DFT results

formula & space group & system & lab value & functional & result \\
\hline
In₃Ga₃PAs₅ & R3 & - & - & HSE & calculated band gap 0.50 eV \\
Ba₃V₂O₇ & I4/mmm & - & - & GGA-PBEsol & density of states within about 0.4 eV of the Fermi level 0.343 states/eV per atom; spin polarisation near the Fermi level 10.05 %; largest spin moment on one atom 0.225 μB \\
orthorhombic MgSiN2 & Pna21 & +0.8% uniaxial strain along [001] & - & TASK & mean electron effective mass 0.38 m_e \\
Mn5Te4 & I4/m & no spin & - & r²SCAN & calculated band gap 0.00 eV \\
Sr₄Zr₃HfO₁₂ & P4/mmm & under an applied pressure of 2 GPa & - & PET-OMAD-S (machine-learned potential) & volume 13.8 Å³/atom \\
AuPd₄ & I4/mmm & - & - & GGA-PBEsol & volume 15.0 Å³/atom \\
Lu₂Si₂Se₇ & C2/m & - & - & r²SCAN & bulk modulus 53 GPa \\
Li₃SbS₄ (lithium thioantimonate) & I4/mmm & under an applied pressure of 1.5 GPa & - & GGA-PBEsol & density of states within about 0.2 eV of the Fermi level 0.528 states/eV per atom \\
Nb₂N (diniobium nitride) & P4₂/mnm & - & Nb2N (hexagonal, P63/mmc): band gap 0 eV (a metal, no gap) & HSE & calculated band gap 0.00 eV \\
Nb₂MnIn & P4/mmm & (001)-plane biaxial strain: -0.5% & - & GGA-PBEsol & volume 16.5 Å³/atom \\
LiCd2GaSe3S & P1 & - & - & GGA-PBEsol & mean electron effective mass 0.15 m_e \\
ZrRh₅ & Cmmm & - & - & r²SCAN & density 11.33 g/cm³; mean distance to the nearest neighbour 2.706 Å; lattice constant a 3.880 Å; lattice constant b 11.79 Å; lattice constant c 3.883 Å; mean distance from the Zr site to its 12 nearest neighbours 2.775 Å \\